{"compound": "Cd3ZnS2Se2", "space_group": "Pm", "system": "+2.4% biaxial strain in the (001) plane, other dimensions held", "method": "HSE06@PBE", "theoretical minimum vertical band gap [eV]": 1.651}